First-principles data

Compound	Symmetry	Method	Total magnetic moment per atom [μB per atom]
Rb2AlBO4	F-43m	r2SCAN	0.00
Ti5Ta2C2N6	C2/m	r2SCAN	0.00
ScAlGe	Cmcm	r2SCAN	0.00
Hf2AsTe2	R3m	r²SCAN+rVV10	0.00